First-principles data

1. TaB2 [P6/mmm], one Cl atom captured by the B monovacancy, chlorine uptake from gaseous Cl2 at a site bordered by 1 B, counting the cost of creating the vacancy by moving one B to its elemental phase: PBEsol on rescaled r²SCAN geometries (remark: not checked against measurements; the real crystal is probably full of vacancies, unlike this ideal one) solution energy E_sol excluding zero-point energy 8.09 eV, solution energy E_sol with r²SCAN ZPE 8.13 eV
2. amorphous oxide of In and Ga in the atomic ratio 2:1, O atom (bonded to 2 In and 1 Ga; 3.09 Å from the defect) at interstitial H (charge -1; as H on metal; nearest metals In at 1.8 Å, In at 2.0 Å, In at 3.0 Å, In at 3.4 Å and Ga at 3.5 Å): r2SCAN (remark: not checked against measurements; a learned potential made the glass; usually not the lowest form at this charge; includes a lasting rearrangement of the glass; without the cell's charged background, about 0.2 eV higher per unit of positive charge; with the core hole its sign may differ) ΔE_B(O 1s, initial state) with respect to the pristine-film O average -0.10 eV, initial-state chemical shift of the O 1s XPS binding energy from the same atom's defect-free value 0.31 eV